Zn3BeTe4 (P-43m)
functional: r2SCAN
lightest principal electron mass: 0.26 m0
heaviest principal electron mass: 0.26 m0
electron DOS mass: 0.59 m0
energy separation to the next conduction band at the CBM: 0.00 eV
smallest vertical gap to the next band up among states near the conduction band edge: 0.00 eV
m$_{h}$* along the lightest direction: 0.53 m0

POF$_{3}$ (P$\bar{3}$m1, trigonal)
functional: CCSD(T)
E$_{latt}$ from CCSD(T): 40.6 kJ/mol